DFT-PBEsol run on AlGa3AsSb3 (space group #25), (100) in-plane biaxial strain of +2.4%, no out-of-plane cell relaxation (remark: without LO-TO splitting) finished: highest phonon wavenumber at q = 0 (without LO–TO splitting) = 312 cm⁻¹
DFT-HSE06 run on L12 Ni3Mn (space group Pm-3m) (remark: without LO-TO splitting) finished: highest phonon wavenumber at q = 0 (without LO–TO splitting) = 290 cm⁻¹
DFT-r2SCAN run on ordered AlP0.75Sb0.25 (space group #160), -1.2% [0001] uniaxial strain (remark: without LO-TO splitting) finished: highest phonon wavenumber at q = 0 (without LO–TO splitting) = 465 cm⁻¹
DFT-r2SCAN run on SnSrN2 (space group #122) (remark: without LO-TO splitting) finished: highest phonon wavenumber at q = 0 (without LO–TO splitting) = 676 cm⁻¹